La2NS (I4/mcm), (310) surface | r2SCAN meta-GGA (remark: perhaps lowered by a distortion) | surface energy γ 0.34 J m⁻²
orthorhombic Ti-Ru-Al compound TiRu₄Al₅ (#65), (1 0 0) slab, slab: large | RPBE | RPBE adsorption energy of H -0.06 eV | RPBE adsorption energy of CO -0.57 eV | RPBE-calculated ΔE_ads(H) − ΔE_ads(CO) 0.50 eV
SrO (P63/mmc) | r2SCAN meta-GGA | modulus of rigidity 26 GPa | Young's modulus 70 GPa; vs experiment: SrO (Fm-3m): Young's modulus 142.3 GPa (300 K, Hill average of single-crystal elastic constants); SrO (cubic, Fm-3m): shear modulus 59 GPa (293 K, polycrystal average from single-crystal data)
cubic cesium calcium beryllium chloride Cs₂CaBeCl₆ (#225) | r2SCAN meta-GGA | magnetic moment 0.00 μB/atom
Mg3Co2Mn2O8 (C2/m) | r2SCAN+U | modulus of rigidity 89 GPa | Young's modulus 225 GPa
orthorhombic aluminum tin oxide Al₂SnO₅ (#63) | r2SCAN meta-GGA | crystal density 4.79 g cm⁻³ | E_hull (compound itself excluded from the hull) 98 meV/atom | cohesive energy of the solid 5.75 eV/atom
SrMnO3 (Pm-3m), ion: H, by: interstitial, directions: 3 | a search for hops corrected in HSE06 (with a learned potential, which alone relaxed some or all structures) | HSE06 hydrogen interstitial migration energy for three-dimensional diffusion 0.25 eV
monoclinic molybdenum zinc silicide Mo₃ZnSi₅ (#5) | r2SCAN meta-GGA | crystal density 6.71 g cm⁻³ | E_hull (compound itself excluded from the hull) 52 meV/atom | cohesive energy of the solid 4.99 eV/atom | N(EF) 0.36 per eV per atom
monoclinic KYSiS₄ (#4) | HSE06 hybrid DFT | calculated direct gap Eg^dir 3.91 eV
Sn3O2Br2 (C2/m) | HSE06 hybrid DFT | calculated band gap Eg 2.17 eV
monoclinic scandium vanadium carbide Sc₃V₁₅C₁₃ (#10) | r2SCAN meta-GGA | magnetic moment 0.00 μB/atom
tetragonal Fe-Co compound FeCo₂ (#123) | r2SCAN meta-GGA | magnetic moment 2.21 μB/atom
triclinic TlBi₁₅O₈F₃₂ (#1) | r2SCAN+rVV10 | crystal density 8.88 g cm⁻³ | E_hull (compound itself excluded from the hull) 10 meV/atom | cohesive energy of the solid 4.00 eV/atom
hexagonal Hf₃GeN₂ (#194) | HSE06 hybrid DFT | calculated band gap Eg 0.00 eV
orthorhombic SiSe (#63) | r2SCAN+rVV10 | E_f -0.33 eV/atom
hexagonal Sc-Mg-Nb-Al compound ScMgNb₂Al₃ (#187) | r2SCAN meta-GGA | crystal density 4.46 g cm⁻³ | E_hull (compound itself excluded from the hull) 86 meV/atom | cohesive energy of the solid 4.49 eV/atom | N(EF) 0.49 per eV per atom
Ca3BeV12O32 (P1) | r2SCAN+U | volume 13.3 Å^3/atom
orthorhombic Sn₁₂Ge₂IrTaO₃₂ (#69) | HSE06 hybrid DFT | E_f -1.69 eV/atom
Rh5AgIn6 (Pmmm), (001) surface | RPBE | RPBE adsorption energy of H -0.22 eV
NiPd5 (P4/mmm) | r2SCAN meta-GGA | crystal density 11.44 g cm⁻³ | E_hull (compound itself excluded from the hull) 2 meV/atom | cohesive energy of the solid 4.21 eV/atom | N(EF) 1.12 per eV per atom
hexagonal strontium niobium oxide Sr₃Nb₇O₁₄ (#174), spin polarisation off | r2SCAN meta-GGA | volume 13.8 Å^3/atom
orthorhombic Al₄Ge₃O₁₂ (#18) | r2SCAN, without spin-orbit coupling, over all directions | electron effective mass m* 0.41 m₀
rhombohedral YbGe₂As₂ (#166) | r2SCAN+D4 | modulus of rigidity 39 GPa | Young's modulus 94 GPa
Au3NbTe4 (P-43m) | r2SCAN+rVV10 | volume 29.9 Å^3/atom